formula	symmetry	method	remark	magnetic moment [μB/atom]
NaLiPbO3	C2/c, monoclinic	DFT (r2SCAN)	-	0.00
Ca3Ni5O12	R3	DFT (r2SCAN)	the magnetic order is undecided	0.10
Fe7O12	P-1	r²SCAN+U	-	0.21
MgZn3S4	I-42m, tetragonal	r²SCANh	-	0.00